Within r2SCAN, In at the Σ3 (112)[1-10] symmetric tilt grain boundary in fcc Cu (most stable site, one solute atom per 0.63 nm²) is found to have a shortest In-Cu distance from the solute of 2.56 Å, a Bader charge of the In solute of 0.47 e and a Voronoi volume of the In solute of 13.9 Å³.